DFT results

[derived from HSE06, and from the Bethe-Salpeter equation (on r2SCAN's bands, from G0W0's gap), with any spin-orbit correction] Y₂Ge₂O₇ [C2/m, monoclinic], gap: G0W0: lowest bright exciton energy (incl. any SOC shift) = 6.19 eV
[the Bethe-Salpeter equation (on r2SCAN's bands, from G0W0's gap), with any spin-orbit correction] Ba3In2O6 [I4/mmm]: lowest bright exciton energy (incl. any SOC shift) = 2.85 eV